DFT results

formula, symmetry, theory, result
tetragonal GaAg₂TlTe₄, I4̄, r²SCAN+rVV10, net spin moment 0.00 μB per atom
rhombohedral PaSmP₂, R3̄m, "PBEsol, Reuss's bound at 300 K", PBEsol-calculated K_Reuss at 300 K 109 GPa
rhombohedral Ni₂KSe₃, R3̄m, r²SCAN, V/N 22.9 Å3/atom
tetragonal GaInCdSe₄, I4̄, r²SCAN+rVV10, mass density 5.44 g/cm³; formation energy ΔE_cp relative to the most competing phases 6 meV per atom; cohesive energy per atom 3.26 eV atom⁻¹
tetragonal YbClF, P4/nmm, r²SCAN, pressure coefficient of the mean refractive index 19.65 10⁻³ per GPa; maximum stress-optic coefficient 13.52 per TPa; maximum acousto-optic figure of merit M_2 for longitudinal waves 33.4 10⁻¹⁵ s³/kg
CuSiSe2Br, Pmn21, r²SCAN+D4, net spin moment 0.00 μB per atom
Zr2TcCd, P4/mmm, r²SCAN, net spin moment 0.00 μB per atom
NaCaBiSe3, Cm, HSE06, calculated direct gap E_g^dir 2.00 eV